HSE06 ΔSCF on r²SCAN+rVV10 geometries predicts that a C atom (bonded to 2 F and C, and to Ga of the surface) of intact adsorbed hexafluorobutadiene on clean GaAs(110) (coverage 0.74 per nm²) (remark: not checked against measurements) has a C 1s binding energy shift relative to C bonded to 2 F and C in gas-phase C4F6 of -3.07 eV.